{"formula": "trigonal Ru3Co2V2Ta2TiCaSb6", "sg": "P3m1", "case": "temperature: 300", "xc": "r²SCAN", "phonon thermal conductivity κph in the direction where it is highest, from the Boltzmann equation with r2SCAN at room temperature [W/m·K]": 8.95, "κL (avg., isotopically pure, 300 K, r2SCAN-BTE) [W/m·K]": 7.04, "proportion of heat-carrying phonon scattering due to four-phonon interactions in an r2SCAN BTE calculation at room temperature [%]": 3.2, "Λ50 at room temperature (phonon BTE, r2SCAN) [nm]": 52.9, "lattice thermal conductivity along the a axis at room temperature from the Boltzmann transport equation with r2SCAN [W/m·K]": 8.95, "κ_lat,b (300 K, BTE, r2SCAN) [W/m·K]": 8.95}